We ran GGA-PBEsol on the ordered Rb$_{0.5}$Li$_{0.5}$Br (100) surface (Immm) (10.7 Å film) and found that its calculated E$_{gap}$ is 3.94 eV.
When the GeSi$_{2}$Ti$_{2}$V (010) surface (Cmmm) (12.8 Å film) is calculated with r2SCAN+SOC, the D(E) averaged from about 0.2 eV below to about 0.2 eV above E$_{F}$ is 0.571 states/eV per atom.